Calculated properties

the reactant complex of the gas-phase ligand exchange MoO2I2 + Al(C2H5)3 → MoO2(C2H5)I + Al(C2H5)2I, singlet; ωB97M-V//ωB97X-D3(BJ) (remark: not checked against measurements); enthalpy at 298 K with respect to the infinitely separated reactants -52.7 kJ mol⁻¹
ordered Hf0.5Zr0.5O2 (Pc), Sr_Hf center, polar orthorhombic phase, Hf and Zr in alternate (001) planes, charge -1, spin 1/2, about C1 symmetry, nucleus: Zr with 7 O at 2.03 to 2.29 Å, 4.01 Å from the atom with the most spin; HSE (remark: this charge is never the stable one; the isotropic part is numerically unsure by about 3 MHz; the isotropic part lacks core polarization); A(⁹¹Zr) principal value (smallest in magnitude) -10.9 MHz; ⁹¹Zr principal hyperfine coupling constant of intermediate magnitude -11.1 MHz; ⁹¹Zr principal hyperfine coupling constant of largest magnitude -26.7 MHz
diamond cubic Si, Al_Si–Si_i pair, net magnetization 1 μB (q = +2), 0 μB (q = +1); DD-r2SCAN (remark: it has rearranged away from the named sites; such values missed their lab check); structural relaxation energy of the q = +2 state from the atomic positions of the q = +1 state 0.01 eV; Huang–Rhys factor in charge state +2, starting from the geometry of charge state +1 0.30; effective vibrational energy ħΩ of the charge +2 state along the +2/+1 configuration coordinate 34 meV; structural relaxation energy of the q = +1 state from the atomic positions of the q = +2 state 0.01 eV; Huang–Rhys factor in charge state +1, starting from the geometry of charge state +2 0.30; effective vibrational energy ħΩ of the charge +1 state along the +2/+1 configuration coordinate 33 meV
reaction Ir(EtCp)(cod)* → Ir(EtCp)* + cod* on Ir(111) precovered with 3.7 CO per nm², 1.61 nm² cell, cod: 1,5-cyclooctadiene; rev-vdW-DF2 (remark: this method missed its lab check on clean surfaces' barriers; the barrier may be too high, as the path starts above the reactants' lowest state; a lower path, on which other bonds change too, may exist; DFT didn't follow the whole path; it binds differently on the clean surface; the clean surface's value is doubtful); transition-state destabilisation relative to the clean surface, both energies referenced to the gas (positive = less stable) 0.10 eV
a single W adatom on Rh(111) under 3% of biaxial tension; RPBE (remark: the same calculation in r2SCAN+rVV10 missed its lab check on metal adatoms); adsorption energy relative to the free atom (negative = bound) -6.241 eV
orthorhombic Sb2Se3 (Pnma), B on Se's site, on the 4c site with 5 Sb neighbours at a mean 3.00 Å, with the pure elements as reservoirs; HSE (remark: not checked against measurements); defect formation enthalpy with the Fermi energy at midgap 1.74 eV; most stable charge state with the Fermi level at midgap 3 e; defect formation energy at the valence band maximum (q = +3) -0.42 eV; defect formation energy at the valence band maximum (q = +1) 1.54 eV; defect formation energy at the valence band maximum (q = -3) 5.84 eV
a-InGaZnO (In:Ga:Zn = 1:4:1), Ga atom (with a share of the trapped electrons; neighbours O at 1.85, 1.89 and 1.91 Å; nearest metal Ga at 2.60 Å; 1.71 Å from the defect) at an O vacancy (charge 0; the missing O was bonded to 3 Ga; nearest metals Ga at 1.4 Å, Ga at 1.7 Å, Ga at 2.4 Å, Ga at 3.5 Å and In at 3.6 Å); r²SCAN (remark: not checked against measurements; a learned potential made the glass; with the core hole its sign may differ); initial-state Ga 1s core-level binding energy shift relative to the Ga average in the defect-free film -0.04 eV; initial-state gallium 1s core-electron binding energy minus that of the same atom without the defect -0.04 eV
wurtzite GaN (P63mc), Be on Ga's site next to Mn on Ga's site, charge -1, spin 2, about Cs symmetry, nucleus: Ga with 4 N at 1.94 to 1.97 Å, 3.1 Å from the atom with the most spin, mean of 2 alike; r2SCAN on HSE06 geometries; ⁶⁹Ga quadrupole coupling constant 5.73 MHz; Voronoi atomic spin population ρ 0.010 electrons
breaking of the Ga-N bond in a cluster model of GaN, GaCl2(H2O)-NHGa(OH)2(H2O), on reaction with H3PO4 in the aqueous phase, 3 extra explicit H2O, [etchant] = 1 M, incoming ligand coordinates to the metal first; ωB97M-V/SMD//B3LYP-D4 (remark: this method missed its lab check; includes the metal's uptake of water; the metal may hold too few waters; forms with a further bridge, which can be much lower, were left out); ΔE_elec of the reactant complex vs. separated reactants -79.5 kJ mol⁻¹; electronic energy of the first transition state (Ga-O bond formation) relative to the separated reactants -82.0 kJ mol⁻¹; electronic energy of the pre-cleavage intermediate bearing a new non-water ligand on the metal, referenced to the free reactants -102.1 kJ mol⁻¹; electronic energy of the gallium–nitrogen bond cleavage transition state (TS2) referenced to the infinitely separated reactants -37.9 kJ mol⁻¹; product complex (PC) electronic energy relative to infinitely separated reactants -136.3 kJ mol⁻¹
Bi (R-3m), (11-20) surface, A7 structure, 15.9 Å slab, with a stepped cut in a cell of 7.85 × 8.69 Å at 108°; r²SCAN (remark: may depend on the slab's thickness); work function φ 3.90 eV; vs experiment: Bi (rhombohedral, R-3m): work function = 4.4 eV (photoelectric)
first transition state in the aqueous cleavage of the Si-F bond of Si(OH)3-F by water, 6 further explicit waters, in pure water, associative path; at this point: Si-O forms; B3LYP-D4/C-PCM; length of the Si–F bond to the leaving group 1.649 angstrom; magnitude of the imaginary vibrational frequency 123 cm^-1; bond-forming Si–O distance 2.205 angstrom; forming bond–leaving group bond angle 176 deg
sapphire (Al2O3), Ag_i center, charge 0, spin 1/2, about C3 symmetry, nucleus: O with 4 Al at 1.78 to 2.10 Å, 1.78 Å from the atom with the most spin, mean of 3 alike; r2SCAN on HSE06 geometries (remark: this charge is never the stable one; in a test radical the isotropic part was over 25% off the all-electron value); Fermi contact hyperfine coupling a_iso of ¹⁷O -33.3 MHz; electron–nuclear dipolar coupling constant T for ¹⁷O (A∥ = A_iso + 2T) -3.02 MHz
the reaction SiH2I2* → SiHI2* + H* on Si-terminated NiSi2(111) precovered with 7.8 CO per nm², 1.15 nm² cell; rev-vdW-DF2 (remark: the layer has a lower arrangement that the search missed; the surface itself rearranges; counts from the reactant's rearranged layer; the top may be too high, as its layer is in a higher form than the reactant's; the layer is metastable); breaking Si-H bond distance at the TS 1.81 angstrom; transition-state imaginary-mode wavenumber with immobile slab atoms, sign dropped 168 cm^-1; net adsorbate charge at the transition state from Bader analysis -0.25 e; ΔZPE‡ (forward) -0.07 eV
intermetallic IrAl (Pm-3m), vacancy-assisted palladium migration, on the Ir sublattice, in a pair with one Ir vacancy; r²SCAN; Bader charge on Pd at the saddle point -1.56 e; magnetic moment of Pd at the transition state 0 μ_B; relaxation volume ΔV_rel at the transition state 4.0 Å3; closest Pd-Al contact in the saddle-point configuration 2.55 angstrom; closest Pd-Ir contact in the saddle-point configuration 2.97 angstrom
borophosphosilicate glass (BPSG) with 3 B and 2 P atoms per 14 Si atoms (Si28B6P4O75 cell), reaction B-O + H2S → B-SH + H-O of one molecule with one B-O bond, one representative 1.38 Å B–O bond in a 142° B–O–P linkage, with 3 O ligands on the attacked B and 1 B and 1 P on the leaving O; rev-vdW-DF2 on r2SCAN+rVV10 geometries (remark: barely checked against measurements; the glass is a bond-switching model; probably about 0.2 eV too low, to judge by coupled cluster on molecules); TS energy (relative to the isolated molecule and bare glass) 1.77 eV; reaction barrier measured from the molecule's most stable state beside the bond 1.84 eV
reaction Al(CH3CH(CH2)CH3)3* → Al(CH3CH(CH2)CH3)2* + CH3CH(CH2)CH3* on Al/Sc-terminated Al3Sc(111) precovered with 2.0 (MeCp) per nm², simulation cell of 2.03 nm² in the surface plane; rev-vdW-DF2 (remark: this method missed its lab check on clean surfaces' barriers; the surface itself rearranges; any barrier to entering the layer is left out); transition-state energy referenced to the vapour-phase reactant -0.94 eV
intermetallic NbAl3 (I4/mmm), Mo_Nb center, chemical-potential range limited by precipitation of the pure elements or by vacancies forming spontaneously, without other compounds as competing phases; r²SCAN (remark: not checked against measurements); solution energy of Mo under Nb-rich conditions, relative to bulk Mo 0.43 eV; solution energy of Mo under Al-rich conditions, relative to bulk Mo -1.49 eV
zinc blende ZnSe, P_Se center, net magnetization 0 μB (q = +1), 1 μB (q = 0); DD-r2SCAN (remark: from an extrapolated curve; such values missed their lab check); structural relaxation energy of the q = +1 state from the atomic positions of the q = 0 state 0.70 eV
zinc-blende GaAs (F-43m), C on As's site next to Ga on As's site, charge +1; r²SCAN (remark: the ground state's spin is unsure); Bader charge on a single Ga atom at 4.3 Å from the defect centre 0.44 e; mean Bader charge on 2 As atoms at 4.5 Å from the defect centre -0.63 e; mean Bader charge on 2 As atoms at 5.1 Å from the defect centre -0.67 e; mean Bader charge on 2 As atoms at 5.2 Å from the defect centre -0.67 e; mean Bader charge on 2 As atoms at 5.4 Å from the defect centre -0.63 e; Bader charge on a single As atom at 5.9 Å from the defect centre -0.67 e
gaseous BF(NH3), name: amminefluoroboron; G0W0@ωB97X-D3(BJ)//ωB97X-D3(BJ) (remark: not checked against measurements); ionisation energy of occupied level 5, counted from the highest, degenerate levels grouped 20.4 eV; ionisation energy of occupied level 6, counted from the highest, degenerate levels grouped 27.9 eV; ionisation energy of occupied level 7, counted from the highest, degenerate levels grouped 39.4 eV
titanium germanide (TiGe2) (Fddd), (001)-oriented surface, C54 structure, axes b < a < c, 17.5 Å slab relaxed in the 1×1 cell, cut between planes 2.19 Å apart, Ti+Ge terminated on both faces, Ge atom 2.27 Å below the outermost atom; r²SCAN (remark: the slab may have begun to change phase, so it may depend on the thickness); out-of-plane displacement Δz from the bulk site (positive outward) 0.05 angstrom; in-plane displacement from the bulk position 0.06 angstrom; q_Bader -0.65 e; closest Ge-Ti contact 2.565 angstrom
monoclinic HfO2 (P21/c), C on O's site next to In on Hf's site, charge 0, spin 1/2, on the O site with 3 Hf at a mean 2.08 Å, about C1 symmetry, nucleus: O with 3 Hf at 2.13 to 2.18 Å and 1 In at 2.42 Å, 2.87 Å from the atom with the most spin; r2SCAN on HSE06 geometries; Voronoi atomic spin population ρ 0.019 electrons
reaction of the HF2⁻ anion with MoO2(OH)–OMoO2OH (model compound for MoO3) that cleaves the Mo–O linkage in water, 6 extra explicit H2O, [etchant] = 1 M, incoming ligand coordinates to the metal first; ωB97M-V/SMD//B3LYP-D4 (remark: this method missed its lab check; includes the metal's uptake of water; the metal may hold too few waters; forms with a further bridge, which can be much lower, were left out); product-complex free energy at 25 °C, referenced to the free reactants -42.1 kJ mol⁻¹
bare Ge(100) p(2×2) surface with tilted dimers, Si atom (bonded to H and 3 C) of intact adsorbed SiHMe3, adsorbate coverage of 0.78 per nm²; PBEsol ΔSCF on r2SCAN+rVV10 geometries (remark: not checked against measurements); core-level Si 2p3/2 binding-energy shift (relative to Si bonded to H and 3 C in gaseous SiHMe3) -0.52 eV
p(2×2) asymmetric-dimer phase of clean Si0.5Ge0.5(100), N atom (bonded to 3 H, and to Si of the surface) of intact adsorbed NH3, adsorbate coverage of 0.82 per nm²; r2SCAN on r2SCAN+rVV10 geometries (remark: one random arrangement of the alloy); N Bader charge (ground state) -1.39 e; Bader charge of N with the core hole (hole charge included) -1.38 e; increase in the adsorbate's Bader electron population with the core hole (an overestimate of the charge transfer) 0.28
amorphous HfO2 on an amorphous SiO2 substrate, O atom (bonded to 3 Hf at 1.97 to 2.09 Å; 3.8 Å from the defect's centre; 3.2 Å into the amorphous HfO2 from the other interface) at an O vacancy (charge +1; spin moment 1 μB; 5.5 Å into the amorphous HfO2 from the interface) in a stack; r2SCAN ΔSCF on HSE06 geometries (remark: atoms' shifts narrowly missed their lab check; one small model of the interface; the mean of any spin-split line); ΔBE(O 1s) vs. the interior mean of defect-free amorphous HfO2 -0.08 eV
Al (Fm-3m), vacancy-assisted silver migration, on the Al sublattice, in a pair with one Al vacancy; optB86b-vdW on r2SCAN geometries (remark: not checked against measurements); migration energy for three-dimensional diffusion 0.53 eV; highest saddle-point energy for solute jumps, relative to the most stable solute–vacancy pair 0.45 eV; binding energy of the solute–vacancy pair (positive values mean binding) 0.01 eV
α-cristobalite SiO2(101) with 4.9 single silanols per nm², band of the O-H stretch of OH bonded to Si (mixed with the O-H stretch of OH bonded to B and Hf; 2 modes per cell) at the reacting site after the step B-O-H* + HfCl4 → B-O-HfCl3* + HCl (earlier: BCl3 binds at O-H and loses Cl as HCl, then H2O replaces the grafted group's Cl with OH, releasing HCl (twice)), 1.6 nm² cell; GGA-PBEsol (remark: the product may have lower forms); d_avg of the bonds involved in the stretching mode 0.977 angstrom
Si2N2O (Cmc21), Ni on Si's site, net spin 5 μB at charge +1 and 4 μB at charge 0; r²SCAN (remark: the spin is unsure; one charge would lose its carrier to a band; such values missed their lab check); effective vibrational energy ħΩ of the charge +1 state along the +1/0 configuration coordinate 41 meV; structural relaxation energy of the q = 0 state from the atomic positions of the q = +1 state 0.54 eV; Huang–Rhys factor in charge state 0, starting from the geometry of charge state +1 8.0; effective vibrational energy ħΩ of the charge 0 state along the +1/0 configuration coordinate 48 meV; emission bandwidth at 0 K for electron capture by a center of charge +1 0.52 eV
sphalerite (ZnS), Sr_Zn center; HSE (remark: not converged with the cell's size); ZPL (e⁻ capture at q = +1) 3.22 eV; dFC (electron capture, initial charge state +1) 0.66 eV; mean energy of the phonons coupled to electron capture by a center of charge +1 25 meV; classical electron capture barrier ΔEb (initial charge +1) 2.48 eV; peak photon energy emitted if electron capture by the +1 charge state is radiative 2.56 eV; emission bandwidth at 300 K for electron capture by a center of charge +1 0.45 eV
atomic S at the Si-terminated tetragonal WSi2(112) surface, 1.2 S atoms per nm², energetically preferred site; rev-vdW-DF2; S height above the topmost atoms of the clean surface 0.98 angstrom; shortest d(S–Si) 2.18 angstrom; shortest d(S–W) 2.56 angstrom; atoms-in-molecules (AIM) charge of sulfur -1.12 e
amorphous GeSe2, one Kr atom, at one cell's bottleneck, centred 2.55 Å from the nearest atom of the undisturbed glass, closest contact Kr to Se 3.06 Å; PBE0-D3(BJ) on r2SCAN+rVV10 geometries (remark: not checked against measurements; a learned potential made the glass); energy barrier for permeation from the gas phase to the highest saddle point on the most favourable path through the glass 0.83 eV; overall diffusion barrier along the optimal minimum-energy path (MEP) through the glass, referenced to the lowest-energy site 1.13 eV